Simulation summary

HSE06 (partly with r2SCAN force constants) + T-matrix and Boltzmann transport run on 4H-carborundum (space group P6_3mc), vacancy on Si's site, 4H structure, h site of the Si sublattice, defect charge +2, scattering by free carriers omitted, mean over directions (remark: the same calculation in r2SCAN missed its lab check on dopants that give free carriers; the defect's scattering is probably a little low; the change in the bonds probably reaches beyond the atoms calculated; rough, as it's largely extrapolated to long waves; from a small supercell, whose images affect the defect strongly; a lower structure may have been missed; this charge state may not be the stable one) finished: phononic thermal conductivity at 300 K with 1 × 10²¹ defects per cubic centimetre = 43.0 W m-1 K-1
PBEsol (partly with r2SCAN force constants) + T-matrix and Boltzmann transport run on bixbyite diindium trioxide (space group Ia-3), Ca on the In site, In position of site symmetry C2, defect charge -1, electron-phonon scattering not included (remark: the same calculation in r2SCAN missed its lab check on dopants that give free carriers; the defect's scattering is probably a little low) finished: lattice heat conductivity for 1 × 10¹⁷ defects per cubic centimetre at 300 K = 12.8 W m-1 K-1, lattice thermal conductivity at 300 K for a defect concentration of 1 × 10¹⁸ cm⁻³ = 12.8 W m-1 K-1, lattice thermal conductivity at 300 K for a defect concentration of 1 × 10¹⁹ cm⁻³ = 12.7 W m-1 K-1, lattice thermal conductivity (LTC) with 1 × 10^20 defects/cm^3 at T = 300 K = 12.2 W m-1 K-1, phononic thermal conductivity at 300 K with 1 × 10²¹ defects per cubic centimetre = 9.67 W m-1 K-1